Simulation summary

Task: estimate the r2SCAN result for CsF$_{2}$ (I4/mmm, no. 139) (+1.8% shear deformation between [110] and [001]) (remark: doubtful: the cell may not be fully relaxed; without LO-TO splitting).
Answer: top optical phonon 321 cm-1